compound & symmetry & method & result \\
\hline
Cu2Bi3I2 & R-3m, rhombohedral & r2SCAN+rVV10 & formation energy 0.06 eV/atom \\
Y3InAs2Te2 & P3m1 & DFT (r2SCAN) & volume 28.9 Å³/atom \\
C15 lanthanum dialuminide & - & DFT (r2SCAN) & root-mean-square Fermi velocity 4.54 10⁵ m/s; plasma frequency along a 3.84 eV; plasma frequency along b 3.84 eV; plasma frequency along c 3.84 eV \\
SrCaCo(PO4)2 & P-1 & r2SCAN+U & density 3.81 g/cm³; energy above competing phases 18 meV/atom \\